Relaxed structures from a DFT study of these cases:
- a regular Si-Si bond with added 2 Cl near the interface of nitrided SiO2 on Si(001)
- a regular Si-Si bond near the interface of nitrided SiO2 on Si(001)

They can include metastable forms and reference structures, such as a clean host or a free molecule. Learned potentials proposed many of the starting structures, and made any amorphous part.

A periodic cell (Cl2H5N9O79Si169, charge +2), relaxed in r2SCAN:
264
Lattice="12.1738 0 0 0 12.1738 0 0.1774 0.0424 29.7856" pbc="T T T"
O 0.745 5.784 0.11
O 4.851 9.856 0.18
O 7.212 2.607 0.295
Si 10.697 11.708 0.343
Si 1.609 0.284 0.37
Si 4.035 5.395 0.532
Si 8.764 3.045 0.561
O 1.278 3.432 0.645
Si 10.76 7.886 0.592
Si 6.354 10.355 0.615
Si 5.784 1.915 0.653
Si 8.477 7.019 0.738
Si 3.409 9.286 0.735
Si 0.075 6.35 1.536
Si 9.787 1.256 1.727
Si 1.408 2.217 1.73
Si 10.944 9.874 1.814
Si 4.852 3.673 1.874
Si 8.61 4.974 1.865
Si 3.762 7.294 1.865
Si 7.346 8.655 1.924
Si 6.108 0.042 1.988
Si 2.414 10.945 1.973
Si 11.64 1.851 3.077
Si 10.561 5.452 3.063
Si 1.839 6.766 3.098
Si 8.024 0.624 3.202
Si 3.079 2.982 3.222
Si 6.734 4.334 3.168
Si 5.552 7.924 3.239
Si 9.166 9.298 3.247
Si 0.592 10.311 3.241
Si 4.243 11.654 3.282
Si 9.86 7.334 4.422
Si 0.031 0.043 4.505
Si 7.378 2.49 4.5
Si 11.056 3.661 4.49
Si 2.432 4.897 4.451
Si 4.895 9.773 4.549
Si 6.15 6.109 4.579
Si 1.253 8.512 4.564
Si 8.573 11.046 4.646
Si 3.703 1.264 4.657
Si 9.206 3.099 5.849
Si 4.268 5.5 5.848
Si 8.03 6.733 5.836
Si 1.836 0.646 5.911
Si 5.574 1.881 5.91
Si 0.666 4.298 5.871
Si 11.602 7.931 5.891
Si 3.082 9.149 5.898
Si 6.716 10.397 5.915
Si 10.424 11.64 5.928
Si 9.805 1.298 7.245
Si 1.272 2.497 7.246
Si 4.917 3.705 7.238
Si 8.603 4.92 7.225
Si 0.048 6.112 7.239
Si 3.692 7.315 7.238
Si 7.377 8.548 7.211
Si 11.013 9.778 7.237
Si 2.469 10.986 7.233
Si 6.134 0.05 7.268
Si 7.981 0.661 8.585
Si 11.625 1.914 8.595
Si 3.101 3.085 8.607
Si 6.751 4.327 8.575
Si 10.409 5.53 8.603
Si 1.871 6.715 8.604
Si 5.54 7.936 8.563
Si 9.181 9.177 8.585
Si 0.66 10.384 8.588
Si 4.286 11.614 8.59
Si 0.08 0.072 9.904
Si 7.365 2.489 9.921
Si 1.253 8.556 9.932
Si 4.909 9.771 9.908
Si 8.584 11.008 9.932
Si 3.683 1.254 9.962
Si 11.034 3.727 9.964
Si 2.504 4.905 9.987
Si 6.134 6.137 9.956
Si 9.783 7.356 9.954
Si 10.439 11.65 11.233
Si 1.858 0.649 11.334
Si 5.539 1.862 11.262
Si 9.191 3.122 11.271
Si 0.682 4.29 11.349
Si 7.953 6.742 11.311
Si 11.609 7.974 11.301
Si 3.077 9.163 11.267
Si 6.729 10.409 11.254
Si 4.326 5.55 11.354
Si 6.124 0.042 12.63
Si 9.85 1.3 12.578
Si 4.972 3.672 12.632
Si 7.308 8.589 12.616
Si 11.05 9.864 12.603
Si 2.473 10.959 12.644
Si 1.279 2.459 12.737
Si 8.574 4.91 12.664
Si 0.075 6.153 12.651
Si 3.652 7.401 12.698
Si 8.014 0.72 13.866
Si 9.163 9.323 13.85
Si 3.189 3.067 14.004
Si 6.776 4.251 14.039
Si 10.423 5.53 13.972
Si 5.474 8.072 14.028
Si 4.282 11.588 13.985
Si 11.58 1.833 14.076
Si 1.837 6.74 14.089
Si 0.676 10.341 14.051
Si 9.818 7.493 15.109
Si 5.981 6.097 15.242
Si 2.534 4.863 15.347
Si 8.461 11.1 15.264
Si 3.759 1.229 15.352
Si 7.405 2.387 15.398
Si 11.038 3.76 15.407
Si 12.239 12.125 15.438
Si 1.183 8.53 15.524
Si 4.907 9.905 15.505
Si 7.747 7.24 16.07
Si 5.738 1.288 16.634
H 10.905 9.591 16.62
Si 10.339 11.265 16.626
Si 1.865 0.886 16.696
Si 9.303 2.903 16.726
Si 0.879 3.879 16.653
Si 4.16 5.85 16.717
Si 6.569 11.22 16.688
Si 11.35 8.086 16.804
Si 3.162 8.905 16.79
O 3.693 7.378 17.029
O 7.245 8.47 17.001
O 1.401 2.4 17.163
Cl 8.64 5.888 17.499
Cl 10.686 1.507 17.561
H 5.567 1.826 18.009
O 0.642 4.814 17.963
O 2.267 12.141 17.998
O 8.8 3.395 18.213
O 4.333 5.206 18.212
N 7.163 10.784 18.341
N 9.926 11.004 18.288
N 3.018 9.494 18.435
O 0.398 10.402 18.437
Si 7.022 9.085 18.496
Si 1.947 10.783 18.832
O 5.579 8.668 19.027
Si 8.476 11.61 19.102
O 8.253 1.069 19.254
Si 11.216 7.47 19.33
Si 11.218 10.491 19.329
O 8.175 8.288 19.363
Si 0.846 5.183 19.519
Si 8.444 6.713 19.507
Si 8.349 2.676 19.599
O 0.473 6.772 19.64
Si 4.067 8.725 19.608
Si 3.829 5.581 19.725
O 7.12 5.932 19.862
N 10.004 6.255 19.948
O 3.7 7.181 19.944
O 6.878 3.261 20.005
O 2.361 4.94 19.997
N 11.018 8.967 20.171
O 11.907 4.351 20.352
O 1.958 11.018 20.423
O 11.281 11.703 20.407
O 8.724 11.126 20.634
Si 6.502 4.674 20.715
O 4.908 4.893 20.721
N 9.401 3.264 20.867
Si 10.407 4.741 20.851
O 4.053 9.621 20.956
Si 10.043 11.642 21.469
Si 2.916 10.559 21.654
Si 10.747 8.967 21.904
O 9.781 0.86 22.134
O 7.306 4.861 22.098
O 9.412 8.148 22.291
O 3.464 11.923 22.307
Si 9.282 2.36 22.4
O 10.479 5.269 22.381
O 10.478 10.469 22.461
O 12.032 8.417 22.701
O 2.16 9.656 22.743
O 5.829 0.463 23.115
O 7.807 2.211 23.075
O 10.354 2.938 23.44
O 5.413 5.547 23.528
Si 7.011 5.615 23.507
Si 4.285 0.29 23.583
O 7.417 7.181 23.556
O 0.403 4.36 23.671
Si 10.974 4.408 23.672
Si 0.984 9.082 23.677
Si 8.724 8.121 23.784
Si 6.96 1.184 24.031
O 2.87 5.212 24.03
O 3.839 1.748 24.166
O 8.404 9.616 24.331
O 7.924 0.039 24.583
O 1.492 7.904 24.65
O 0.406 10.277 24.577
O 7.751 4.781 24.668
Si 4.331 5.411 24.693
H 9.64 7.459 24.703
O 4.109 11.358 24.749
Si 1.563 4.6 24.76
O 10.354 4.977 25.036
O 10.304 11.427 25.077
Si 8.75 10.97 25.177
O 6.161 1.912 25.272
Si 4.605 2.427 25.46
O 4.647 4.049 25.508
O 1.876 3.254 25.578
O 4.459 6.756 25.575
Si 11.68 10.914 25.75
Si 8.944 4.604 25.758
O 1.076 5.625 25.885
O 5.336 9.357 25.889
Si 0.915 7.202 25.997
O 11.515 7.449 26.214
Si 4.331 10.617 26.154
O 8.998 3.086 26.299
Si 5.246 7.842 26.494
O 0.371 12.051 26.494
O 2.953 9.965 26.725
O 8.384 10.736 26.724
O 6.736 7.327 26.766
N 3.757 2.01 26.916
O 11.261 9.877 26.906
O 8.704 5.61 26.974
Si 2.283 2.905 27.108
O 9.213 8.172 27.22
O 1.709 7.723 27.287
Si 10.808 8.396 27.312
O 4.84 11.711 27.251
O 10.782 1.441 27.474
Si 8.128 7.012 27.509
Si 9.383 2.216 27.619
Si 12.238 0.826 27.775
H 7.255 1.305 27.846
O 1.135 2.017 27.777
O 4.308 7.965 27.813
Si 2.86 8.717 27.767
N 8.221 1.007 27.9
Si 4.207 0.811 28.056
O 2.348 4.235 28.053
Si 8.443 11.509 28.146
O 9.561 3.28 28.846
O 11.329 8.086 28.793
O 9.862 11.286 28.918
O 2.945 0.384 28.978
O 5.353 1.451 29.003
O 7.289 10.798 29.024
O 7.877 6.883 29.083
H 5.117 5.634 29.155
O 2.54 9.191 29.263
N 0.207 0.086 29.353
Si 2.09 4.711 29.599

A periodic cell (Cl2H5N9O79Si169, charge +1, net moment 1 μB), relaxed in r2SCAN:
264
Lattice="12.1738 0 0 0 12.1738 0 0.1774 0.0424 29.7856" pbc="T T T"
O 0.742 5.761 0.129
O 4.847 9.835 0.183
O 7.205 2.588 0.311
Si 10.693 11.704 0.341
Si 1.603 0.268 0.367
Si 4.027 5.38 0.536
Si 8.757 3.038 0.551
O 1.281 3.4 0.634
Si 10.766 7.879 0.584
Si 6.347 10.345 0.614
Si 5.776 1.899 0.656
Si 8.482 6.991 0.711
Si 3.401 9.261 0.721
Si 0.073 6.342 1.548
Si 9.786 1.253 1.735
Si 1.404 2.205 1.742
Si 10.936 9.866 1.82
Si 4.851 3.664 1.889
Si 8.61 4.963 1.878
Si 3.755 7.278 1.88
Si 7.346 8.632 1.908
Si 6.1 0.028 2.005
Si 2.408 10.925 1.97
Si 11.634 1.849 3.089
Si 10.555 5.45 3.078
Si 1.829 6.766 3.115
Si 8.021 0.62 3.21
Si 3.075 2.98 3.234
Si 6.733 4.33 3.178
Si 5.55 7.924 3.239
Si 9.156 9.29 3.246
Si 0.583 10.312 3.249
Si 4.23 11.644 3.289
Si 9.858 7.333 4.444
Si 12.196 0.044 4.526
Si 7.372 2.487 4.521
Si 11.053 3.662 4.511
Si 2.426 4.896 4.474
Si 6.151 6.113 4.591
Si 1.25 8.515 4.585
Si 4.896 9.77 4.568
Si 3.691 1.26 4.671
Si 8.572 11.038 4.661
Si 1.822 0.656 5.932
Si 5.565 1.879 5.923
Si 9.202 3.102 5.869
Si 0.657 4.302 5.896
Si 4.267 5.514 5.858
Si 8.026 6.739 5.857
Si 11.598 7.94 5.915
Si 3.079 9.16 5.919
Si 6.714 10.406 5.937
Si 10.419 11.637 5.955
Si 4.913 3.714 7.243
Si 8.601 4.926 7.25
Si 7.379 8.556 7.24
Si 6.13 0.058 7.298
Si 9.796 1.301 7.276
Si 1.258 2.503 7.282
Si 0.05 6.122 7.27
Si 3.693 7.326 7.261
Si 11.018 9.78 7.28
Si 2.459 11 7.257
Si 7.972 0.676 8.624
Si 11.608 1.92 8.638
Si 3.096 3.125 8.617
Si 6.743 4.331 8.588
Si 10.405 5.545 8.63
Si 1.874 6.736 8.635
Si 5.541 7.945 8.59
Si 9.179 9.187 8.623
Si 0.667 10.391 8.636
Si 4.27 11.641 8.61
Si 4.888 9.79 9.916
Si 0.063 0.074 9.955
Si 3.689 1.307 9.966
Si 7.366 2.514 9.961
Si 11.027 3.748 10.003
Si 2.514 4.936 10.02
Si 6.135 6.132 9.978
Si 9.779 7.363 9.994
Si 1.27 8.564 9.991
Si 8.577 11.019 9.974
Si 1.867 0.717 11.325
Si 5.531 1.905 11.299
Si 9.185 3.162 11.325
Si 7.947 6.724 11.343
Si 11.601 8.002 11.341
Si 3.108 9.159 11.332
Si 6.694 10.418 11.258
Si 10.42 11.655 11.307
Si 0.683 4.34 11.373
Si 4.337 5.567 11.402
Si 6.124 0.067 12.627
Si 9.858 1.345 12.627
Si 7.217 8.566 12.586
Si 2.493 11.031 12.601
Si 1.283 2.516 12.749
Si 5.001 3.712 12.706
Si 12.24 6.19 12.692
Si 10.985 9.843 12.685
Si 8.59 4.934 12.764
Si 3.712 7.395 12.803
Si 8.003 0.737 13.876
Si 8.999 9.254 13.852
Si 3.186 3.102 14.038
Si 0.692 10.499 13.99
Si 4.301 11.58 13.979
Si 11.595 1.961 14.115
Si 10.446 5.609 14.074
Si 1.825 6.802 14.123
Si 6.796 4.27 14.166
Si 5.562 7.978 14.185
Si 9.686 7.514 15.211
Si 8.425 11.085 15.203
Si 3.788 1.224 15.336
Si 12.177 0.077 15.423
Si 7.471 2.376 15.449
Si 2.541 4.916 15.377
Si 1.23 8.72 15.434
Si 11.101 3.854 15.522
Si 6.183 6.07 15.545
Si 4.942 9.891 15.51
Si 11.216 8.909 16.252
Si 10.376 11.084 16.452
Si 1.879 0.854 16.648
Si 5.762 1.272 16.632
Si 7.987 7.001 16.74
Si 6.576 11.195 16.677
Si 9.362 2.97 16.823
Si 0.992 3.888 16.793
Si 4.159 5.85 16.796
Si 3.178 8.934 16.798
O 3.669 7.392 17.007
O 7.236 8.471 17.048
O 1.506 2.372 17.127
Cl 11.287 6.431 17.562
H 10.979 8.8 17.71
Cl 10.785 1.737 17.793
O 2.264 12.105 17.948
H 5.538 1.807 18.001
O 8.67 3.556 18.209
O 1.056 4.614 18.236
N 9.932 11.019 18.168
O 4.114 5.199 18.299
N 7.143 10.776 18.322
N 3.009 9.494 18.446
O 0.413 10.348 18.421
Si 7.013 9.069 18.55
Si 1.928 10.777 18.818
O 5.536 8.688 19.046
Si 8.49 11.621 18.98
O 8.22 1.084 19.102
Si 8.348 6.606 19.09
Si 11.162 10.319 19.196
Si 8.266 2.667 19.539
O 7.053 5.733 19.486
O 8.067 8.208 19.468
Si 11.129 7.13 19.55
Si 4.04 8.73 19.628
Si 0.873 5.018 19.781
Si 3.756 5.587 19.849
N 9.787 6.071 19.937
O 6.795 3.176 20.033
O 3.635 7.2 19.996
O 0.386 6.568 20.054
N 10.944 8.776 20.092
O 11.269 11.486 20.347
O 11.799 4.16 20.369
O 2.368 4.919 20.383
O 1.955 11.062 20.405
O 8.687 11.148 20.525
Si 6.5 4.683 20.583
N 9.32 3.151 20.845
Si 10.28 4.624 20.82
O 4.924 4.937 20.756
O 4.031 9.641 20.973
Si 10.021 11.549 21.375
Si 2.89 10.587 21.635
Si 10.697 8.877 21.844
O 7.354 5.004 21.927
O 9.819 0.758 22.094
O 10.445 5.177 22.35
O 9.426 8.019 22.335
O 3.426 11.948 22.315
Si 9.293 2.249 22.352
O 10.357 10.365 22.396
O 12.022 8.418 22.647
O 2.132 9.694 22.735
O 5.806 0.449 23.115
O 7.835 2.13 23.079
O 10.382 2.84 23.382
Si 7.043 5.59 23.401
O 5.455 5.409 23.493
Si 4.262 0.297 23.578
O 0.429 4.304 23.616
Si 10.992 4.317 23.606
O 7.364 7.166 23.602
Si 0.949 9.088 23.629
Si 8.712 8.054 23.8
Si 6.952 1.144 24.027
O 2.899 5.176 24.01
O 3.834 1.758 24.173
O 8.411 9.555 24.355
O 7.829 4.721 24.521
O 1.464 7.914 24.615
O 0.364 10.267 24.555
O 7.865 12.144 24.608
Si 1.573 4.575 24.712
Si 4.368 5.372 24.655
H 9.584 7.379 24.754
O 4.086 11.374 24.759
O 10.413 4.875 25.003
O 10.272 11.416 25.082
Si 8.729 10.922 25.177
O 6.163 1.894 25.272
Si 4.613 2.421 25.462
O 4.649 4.042 25.542
O 4.518 6.749 25.492
O 1.872 3.245 25.57
Si 8.965 4.565 25.667
Si 11.655 10.899 25.733
O 1.076 5.615 25.821
Si 0.906 7.188 25.95
O 5.333 9.359 25.873
Si 4.324 10.613 26.145
O 11.51 7.42 26.214
O 8.975 3.065 26.276
Si 5.258 7.831 26.447
O 0.344 12.037 26.488
O 2.951 9.955 26.724
O 8.38 10.698 26.737
O 6.743 7.342 26.781
N 3.755 2.001 26.919
O 8.693 5.598 26.861
O 11.255 9.86 26.899
Si 2.28 2.897 27.094
O 1.705 7.699 27.247
O 9.226 8.145 27.26
Si 10.82 8.377 27.311
O 4.835 11.696 27.259
O 10.778 1.45 27.489
Si 8.141 6.972 27.477
Si 9.368 2.213 27.598
Si 2.86 8.684 27.735
Si 12.231 0.819 27.764
H 7.25 1.278 27.763
O 1.139 1.998 27.767
O 4.301 7.923 27.76
N 8.214 0.994 27.883
O 2.333 4.226 28.049
Si 4.2 0.8 28.052
Si 8.437 11.498 28.138
O 9.53 3.279 28.831
O 11.361 8.085 28.795
O 9.854 11.289 28.922
O 2.94 0.371 28.982
O 5.34 1.437 29.013
O 7.283 10.803 29.033
O 7.914 6.774 29.055
H 5.115 5.629 29.166
O 2.549 9.14 29.244
N 0.202 0.08 29.352
Si 2.083 4.691 29.597

A periodic cell (Cl2H5N9O79Si169, charge +1, net moment 1 μB), relaxed in r2SCAN:
264
Lattice="12.1738 0 0 0 12.1738 0 0.1774 0.0424 29.7856" pbc="T T T"
O 0.743 5.759 0.129
O 4.857 9.833 0.174
O 7.21 2.575 0.315
Si 10.688 11.716 0.336
Si 1.606 0.272 0.367
Si 4.035 5.371 0.538
Si 8.757 3.041 0.555
O 1.294 3.4 0.636
Si 10.77 7.869 0.587
Si 6.354 10.354 0.605
Si 5.775 1.897 0.659
Si 8.487 6.989 0.721
Si 3.411 9.264 0.721
Si 0.074 6.326 1.553
Si 9.787 1.251 1.736
Si 1.411 2.199 1.742
Si 10.938 9.862 1.806
Si 4.852 3.654 1.895
Si 8.608 4.956 1.885
Si 3.758 7.272 1.872
Si 7.348 8.632 1.903
Si 6.098 0.021 2.005
Si 2.412 10.921 1.968
Si 11.644 1.824 3.091
Si 10.562 5.42 3.08
Si 1.839 6.737 3.114
Si 8.025 0.596 3.208
Si 3.082 2.953 3.24
Si 6.737 4.302 3.185
Si 5.558 7.898 3.233
Si 9.166 9.265 3.241
Si 0.59 10.284 3.239
Si 4.236 11.617 3.293
Si 9.862 7.302 4.438
Si 0.031 0.01 4.522
Si 7.375 2.454 4.524
Si 11.058 3.628 4.515
Si 2.43 4.864 4.477
Si 6.15 6.083 4.59
Si 1.252 8.485 4.578
Si 4.898 9.735 4.564
Si 3.696 1.227 4.676
Si 8.577 11.008 4.654
Si 1.834 0.603 5.936
Si 5.573 1.829 5.929
Si 9.209 3.05 5.872
Si 0.668 4.249 5.901
Si 4.273 5.461 5.864
Si 8.032 6.688 5.851
Si 11.607 7.889 5.909
Si 3.085 9.108 5.916
Si 6.723 10.354 5.928
Si 10.43 11.587 5.949
Si 8.601 4.872 7.246
Si 7.381 8.5 7.23
Si 9.805 1.242 7.273
Si 1.268 2.445 7.288
Si 4.914 3.656 7.253
Si 0.051 6.068 7.267
Si 3.691 7.271 7.261
Si 11.025 9.725 7.271
Si 2.473 10.942 7.261
Si 6.139 12.172 7.293
Si 7.987 0.596 8.618
Si 11.62 1.844 8.639
Si 3.108 3.037 8.637
Si 6.749 4.263 8.592
Si 10.409 5.471 8.626
Si 1.877 6.658 8.637
Si 5.545 7.878 8.583
Si 9.188 9.11 8.607
Si 0.68 10.315 8.628
Si 4.295 11.56 8.618
Si 7.376 2.431 9.948
Si 4.908 9.708 9.932
Si 3.706 1.207 9.989
Si 11.03 3.671 9.997
Si 2.509 4.851 10.027
Si 6.131 6.069 9.973
Si 9.781 7.289 9.983
Si 1.276 8.486 9.987
Si 8.584 10.93 9.963
Si 0.073 12.163 9.95
Si 1.878 0.589 11.339
Si 5.565 1.807 11.307
Si 9.193 3.061 11.315
Si 7.947 6.65 11.332
Si 11.609 7.899 11.332
Si 3.115 9.068 11.332
Si 6.728 10.312 11.278
Si 10.434 11.535 11.289
Si 0.681 4.231 11.383
Si 4.333 5.494 11.4
Si 9.868 1.221 12.589
Si 7.262 8.471 12.634
Si 2.475 10.896 12.644
Si 6.157 12.134 12.642
Si 1.279 2.383 12.744
Si 5.018 3.635 12.678
Si 8.588 4.851 12.722
Si 12.235 6.089 12.689
Si 10.991 9.728 12.684
Si 3.703 7.317 12.814
Si 8.056 0.613 13.89
Si 9.07 9.105 13.917
Si 3.201 3.013 13.99
Si 10.431 5.479 14.045
Si 0.675 10.283 14.044
Si 4.306 11.493 13.968
Si 11.593 1.77 14.094
Si 6.798 4.218 14.143
Si 1.815 6.699 14.138
Si 5.556 7.914 14.192
Si 8.494 10.956 15.244
Si 3.784 1.152 15.294
Si 2.575 4.816 15.331
Si 9.746 7.352 15.308
Si 7.461 2.304 15.384
Si 12.196 12.054 15.432
Si 11.101 3.698 15.453
Si 6.176 6.013 15.549
Si 4.926 9.833 15.522
Si 1.14 8.519 15.555
Si 10.477 10.754 16.481
Si 1.89 0.768 16.617
Si 5.751 1.242 16.582
Si 6.58 11.186 16.638
Si 9.335 2.881 16.736
Si 0.986 3.78 16.679
Si 4.153 5.796 16.786
Si 7.945 7.01 16.751
Si 11.221 8.421 16.76
Si 3.141 8.866 16.8
O 3.675 7.339 17.023
O 7.22 8.521 17.023
O 1.459 2.266 17.087
Cl 10.765 5.503 17.25
Cl 10.644 1.496 17.694
O 2.338 12.084 17.943
H 5.553 1.769 17.959
O 8.645 3.507 18.107
O 1.123 4.59 18.07
O 4.144 5.181 18.302
H 9.38 9.924 18.252
N 7.114 10.829 18.338
N 9.845 10.84 18.289
N 2.964 9.461 18.449
O 0.387 10.474 18.449
Si 6.959 9.118 18.521
Si 1.953 10.787 18.821
O 5.503 8.73 19.019
Si 8.354 6.737 19.077
Si 8.353 11.707 19.112
O 8.183 1.149 19.205
Si 11.121 7.479 19.183
O 8.071 8.354 19.44
Si 11.248 10.461 19.374
Si 8.267 2.781 19.516
Si 0.849 5.202 19.522
O 0.397 6.777 19.461
O 7.085 5.859 19.56
Si 4.02 8.751 19.632
Si 3.744 5.621 19.827
N 9.856 6.33 19.823
O 6.797 3.283 20.007
O 3.67 7.228 20.008
O 11.809 4.415 20.248
N 11.017 8.961 20.18
O 2.281 5.08 20.274
O 11.2 11.755 20.339
O 1.944 11.072 20.411
Si 6.492 4.773 20.601
O 8.644 11.217 20.627
Si 10.31 4.863 20.717
N 9.335 3.342 20.779
O 4.902 4.978 20.76
O 4.026 9.674 20.969
Si 9.992 11.697 21.436
Si 2.888 10.611 21.648
Si 10.709 8.984 21.89
O 7.332 5.062 21.961
O 9.76 0.928 22.085
Si 9.25 2.44 22.299
O 10.472 5.351 22.274
O 9.382 8.188 22.325
O 3.441 11.97 22.313
O 10.443 10.514 22.411
O 11.986 8.46 22.726
O 2.116 9.72 22.737
O 7.786 2.271 23.02
O 5.825 0.495 23.113
O 10.328 3.019 23.337
Si 7.022 5.667 23.426
Si 10.975 4.48 23.545
O 5.431 5.495 23.505
Si 4.28 0.325 23.577
O 0.408 4.399 23.602
O 7.356 7.245 23.603
Si 0.955 9.119 23.668
Si 8.674 8.178 23.793
Si 6.964 1.248 23.995
O 2.876 5.232 24.021
O 3.837 1.781 24.169
O 8.35 9.684 24.32
O 7.939 0.121 24.573
O 7.796 4.8 24.554
O 1.486 7.939 24.632
O 0.393 10.3 24.601
Si 1.547 4.624 24.715
Si 4.345 5.423 24.665
H 9.571 7.534 24.745
O 4.106 11.392 24.747
O 10.383 5.03 24.941
O 10.289 11.445 25.09
Si 8.724 11.025 25.163
O 6.168 1.969 25.251
Si 4.608 2.462 25.454
O 4.627 4.082 25.532
O 4.497 6.787 25.52
O 1.851 3.283 25.559
Si 8.977 4.646 25.657
O 1.05 5.647 25.841
Si 11.662 10.934 25.763
O 5.339 9.387 25.883
Si 0.902 7.224 25.965
Si 4.328 10.64 26.144
O 11.506 7.486 26.204
O 9.037 3.142 26.257
Si 5.257 7.863 26.466
O 0.351 12.079 26.5
O 2.954 9.981 26.721
O 8.351 10.78 26.713
O 6.742 7.367 26.788
N 3.75 2.033 26.908
O 8.723 5.657 26.871
O 11.256 9.908 26.938
Si 2.273 2.931 27.083
O 4.834 11.732 27.248
O 1.704 7.729 27.261
O 9.215 8.207 27.27
Si 10.814 8.418 27.323
O 10.783 1.492 27.494
Si 8.145 7.018 27.488
Si 9.38 2.27 27.586
Si 2.86 8.716 27.742
Si 12.232 0.857 27.777
H 7.251 1.349 27.76
O 1.141 2.034 27.773
O 4.303 7.96 27.779
N 8.216 1.056 27.858
Si 4.193 0.83 28.046
O 2.333 4.255 28.042
Si 8.426 11.558 28.128
O 9.524 3.319 28.835
O 11.355 8.076 28.794
O 9.842 11.333 28.908
O 2.936 0.389 28.972
O 5.335 1.461 29.008
O 7.278 10.852 29.025
O 7.916 6.799 29.061
H 5.124 5.611 29.167
O 2.547 9.171 29.248
N 0.201 0.1 29.354
Si 2.09 4.694 29.598
